Q: What does DFT-r2SCAN give for FePt6Ag in P4/mmm?
A: The enthalpy of formation is -0.16 eV/atom.

Task: estimate the DFT-r2SCAN result for rhombohedral P3 Pt1 Se4 Y8 in #166.
Answer: enthalpy of formation -1.92 eV/atom

Q: What does r2SCAN+rVV10 give for monoclinic C$_{12}$H$_{12}$O$_2$ in #14?
A: The number of electrons in occupied 2p states per C atom is 2.8, the VBM-referenced center of mass of the occupied C 2p partial DOS is -5.38 eV, the number of electrons in occupied 1s states per H atom is 0.7, the VBM-referenced center of mass of the occupied H 1s partial DOS is -5.96 eV, the number of electrons in occupied 2p states per O atom is 4.1 and the VBM-referenced center of mass of the occupied O 2p partial DOS is -5.09 eV.

Task: estimate the DFT-r2SCAN result for tetragonal Y-Cu-Au-Ga compound Y$_2$CuAu$_4$Ga$_3$ in #115.
Answer: width of the energy range where the principal components of Re ε differ in sign 0.00 eV and mean interband ε″ (800–2500 nm) 36

Q: What does r2SCAN+rVV10 shifted to the HSE06 gap give for C7H3BrFNO3 in P21?
A: The index of refraction at 42° to the a-axis for a wavelength of 589 nm is 1.69, the refractive index along the b axis at 589 nm is 1.91 and the n(589 nm) at 35° from c is 2.13.

Task: estimate the DFT-r2SCAN result for triclinic calcium copper rhodium oxide (Ca$_5$Cu$_2$Rh$_2$O$_{12}$) in #1.
Answer: d$_{NN}$(Cu–O) 1.83 Å, d$_{NN}$(Rh–O) 1.92 Å and d$_{NN}$(Ca–O) 2.27 Å

Task: estimate the DFT-r2SCAN result for monoclinic Pd-Pt-Zn compound Pd$_2$Pt$_5$Zn$_2$ in #12.
Answer: Fermi-level DOS projected onto Pd 4d orbitals (per eV per Pd atom) 0.98, Fermi-level DOS projected onto Pt 5d orbitals (per eV per Pt atom) 0.91 and Fermi-level DOS projected onto Zn 3d orbitals (per eV per Zn atom) 0.013

Q: What does DFT-r2SCAN give for ScNiCuSi2 in I-4m2?
A: The atomic volume is 14.1 A^3/atom.